Simulation summary

At the harmonic transition-state theory on RPBE//rev-vdW-DF2 level, CH$_3$N(CH$_3$)CH$_2$CHN(C)CH$_3$* → CH$_3$N(CH$_2$)CH$_2$CHN(C)CH$_3$* + H* on Al/Co-terminated CoAl(110) shows a log10 of the forward rate constant in s⁻¹ (200 °C) of 5.0, a log10 of the forward rate constant in s⁻¹ (300 °C) of 6.4, a log10 of the forward rate constant in s⁻¹ (400 °C) of 7.4 and a log10 of the backward rate constant in s⁻¹ (300 °C, per site at unit coverages) of 3.9.
According to LAK + defect scattering theory, off-center H_Nb in Nb (niobium) (Im-3m, cubic) has a residual resistivity in the dilute limit of 5.49 μΩ cm per at.%.
At the PBEsol Born charges level, the cell's unreacted N-H bonds (12, held in place) around the step N-H* + SiMe3(NMe2) → N-SiMe3* + HNMe2 on AlN(10-10) passivated with one NH$_2$ group on every outermost Al and one H atom on every outermost N (0.9 nm² surface cell) (remark: not checked against measurements; the product may have lower forms; rough, from few k-points) shows a summed infrared intensity of their stretches (after the step, field normal to the surface) of 92 km/mol.
According to r2SCAN+rVV10//rev-vdW-DF2, the surface reaction SiH$_2$Cl$_2$(ad) → SiH$_2$Cl(ad) + Cl(ad) on the Si termination of C54-TiSi$_2$(111) in the presence of 8.8 preadsorbed Br atoms per nm² (supercell area of 1.36 nm²) (remark: the same calculation in rev-vdW-DF2 missed its lab check on clean surfaces' barriers; the surface itself rearranges; an adsorbed state may be short-lived; the layer has a lower arrangement that the search missed; counts from the reactant's rearranged layer; the top may be too high, as its layer is in a higher form than the reactant's; the search may have missed a lower arrangement of the layer; may include a further rebuilding of the surface; the layer is metastable; only an estimate, as no saddle converged) has a reverse activation barrier from the separately adsorbed products of 2.47 eV.
According to r2SCAN+rVV10, the etch step (*C)3SiH + HF(g) → (*C)3SiF + H2(g) (HF replacing H) on H-terminated 4H-SiC(0001) (one H per surface Si atom) (cell area 0.98 nm²) (remark: on the hexagonally stacked one of this polytype's two terraces) has a highest occupied level of the slab (before the step, relative to vacuum) of -6.13 eV, a lowest unoccupied level of the slab (before the step, relative to vacuum) of -3.29 eV and a change in the cell's outward dipole (at the transition state, from the surface before the step) of -0.03 e Å.
According to B3LYP-D4/C-PCM with no outer waters, the [WO$_2$(C$_2$H$_4$O$_2$)$_2$(OH)$_2$] species in an aqueous medium (distorted octahedral, singlet, ligand bound by 2 carboxyl O, protonated at carboxyl O ×2; ligand, in any protonation state: acetate) has a O-H bond length of the most positive H of 0.971 Å, a zero-point energy of 415.8 kJ/mol and a coordination number of W of 6.
According to transition-state theory on optB88-vdW//r2SCAN+rVV10, the reaction tBuCOOH → O2CtBu* + H* (by O-H scission, opening one of the surface's Si-O bonds; tBuCOOH = pivalic acid) on amorphous SiO2 with 4.1 OH per nm² (1.45 nm² cell, gas at 10 Pa) (remark: r2SCAN+rVV10 missed its lab check on sticking probabilities; one patch of a glass that a learned potential made; the product can fall back, so it assumes a further step that takes 1 s; the slab has a lower form; with estimated vibrations) has a log10 of the net rate per site in s⁻¹, ignoring competing reactions (150 °C) of -8.3, a log10 of the net rate per site in s⁻¹, ignoring competing reactions (250 °C) of -7.9, a log10 of the net rate per site in s⁻¹, ignoring competing reactions (350 °C) of -9.0 and a log10 of the net rate per site in s⁻¹, ignoring competing reactions (450 °C) of -9.9.
According to r2SCAN+rVV10//rev-vdW-DF2, the reaction MoHCp(CO)3* → MoHCp(CO)2* + CO* on Mo(110) (remark: the same calculation in rev-vdW-DF2 missed its lab check; it probably has a faster way to split) has an activation barrier from the adsorbed reactant of 0.01 eV and an energy of the transition state relative to the gas-phase reactant of -5.97 eV.
At the r2SCAN+rVV10 level, the reaction Si-N + H2S → Si-SH + H-N of one molecule with one Si-N bond in amorphous-phase Si$_3$N$_4$ (one 1.65 Å bond taken as typical, in a 129° Si–N–Si linkage with 4 N on the attacked Si and 2 Si on the leaving-group N, reactant state with the molecule nearby) (remark: a learned potential made the glass) shows a distance from the attacked Si to the leaving N of 1.64 Å, a distance from the attacked Si to the molecule's S of 3.20 Å, a distance from the molecule's S to the transferred H of 1.32 Å and a distance from the leaving N to the transferred H of 3.96 Å.
According to r2SCAN, GaAs:Mg (F-43m, N_Mg = 8.1×10²⁰ cm⁻³, 3.7% of Ga sites) (periodic charge-neutral doping, pristine r2SCAN lattice constants, SOC not included) (remark: not checked against measurements) has a Fermi level below the valence band edge (undoped host with as many holes in rigid bands) of 0.251 eV and a density of states at the Fermi level (undoped host with as many holes in rigid bands) of 5.1e+21 per eV per cm³.
At the r2SCAN level, an O atom (bonded to 1 In, 1 Ga and 1 Zn at 1.80 to 2.11 Å) in In-Ga-Zn oxide (amorphous, 1:3:6 metal atomic ratio) (quenched sample no. 1, free of defects) (remark: such values missed their lab check; a learned potential made the glass) shows a quadrupole coupling C_Q of ¹⁷O of 5.73 MHz and a field-gradient asymmetry η of 0.34.
At the HSE06 level, V_O defect in the interface region of a-HfO$_2$ on a-In$_2$O$_3$ (interface 2, depth 6.5 Å into a-In$_2$O$_3$, 4 indium neighbors) (remark: one site in one model) shows a net spin moment (charge state 0) of 0.00 μB and a shortest distance across the vacancy, In-In (charge state 0) of 3.01 Å.
According to ωB97M-V//PBE0-D3(BJ), the gas-phase reaction ZrI4 + H2S → ZrI3(SH) + HI (remark: not checked against measurements) has a reaction enthalpy at 298 K of 50.4 kJ/mol, a Gibbs energy of reaction at 298 K and 1 bar of 43 kJ/mol, a Gibbs energy of reaction at 500 K and 1 bar of 37 kJ/mol and a Gibbs energy of reaction at 700 K and 1 bar of 30 kJ/mol.
At the HSE06 on r2SCAN geometries level, an In atom (bonded to 5 O; to 4 O without the defect; 2.50 Å from the defect) at an O vacancy holding two H (charge +2; as one H on metal and a hydroxyl; the missing O was bonded to 2 In and 2 Ga; nearest metals Ga at 1.8 Å, In at 2.0 Å, Ga at 2.4 Å, In at 2.6 Å and In at 3.7 Å) in non-crystalline InGaZnO$_4$ formed by cooling at 270 kelvin per picosecond (remark: such values missed their lab check, which had only other elements; a learned potential made the glass) shows a quadrupole coupling C_Q of ¹¹⁵In of -310 MHz.
At the r2SCAN level, an O atom (bonded to 3 Ga; to 3 Ga and 1 Zn without the defect; 3.97 Å from the defect) at interstitial H (charge +1; as a hydroxyl; nearest metals Zn at 2.3 Å, Ga at 2.5 Å, In at 2.7 Å, Zn at 2.8 Å and Ga at 3.0 Å) in In-Ga-Zn oxide (amorphous, 1:2:1 metal atomic ratio) (remark: not checked against measurements; a learned potential made the glass; includes a lasting rearrangement of the glass; without the cell's charged background, about 0.2 eV higher per unit of positive charge; with the core hole its sign may differ) shows an initial-state O 1s binding-energy shift (relative to its element's mean in the defect-free film) of 0.01 eV and an initial-state O 1s binding-energy shift (relative to the same atom without the defect) of -0.23 eV.
According to r2SCAN+rVV10, Lu-doped tetragonal (P42/nmc) Hf$_{0.5}$Zr$_{0.5}$O$_2$ with Lu on 6.25% of cation sites and compensating vacancies on 1.56% of O sites (epitaxially strained to the (111) plane of the polar phase at -2% biaxial strain, in its own lowest-energy orientation, single Hf$_{15}$Zr$_{15}$Lu$_2$O$_{63}$ SQS) (remark: this method missed its lab check; the tetragonal cell is distorted, and is tetragonal only on average) has a mean static permittivity (at fixed strain) of 32.7, a static permittivity normal to the film (at fixed strain, with its fourfold axis at about 55° to the film's normal) of 36.6, a lowest principal static permittivity (at fixed strain) of 19.5, a middle principal static permittivity (at fixed strain) of 34.8 and a highest principal static permittivity (at fixed strain) of 43.8.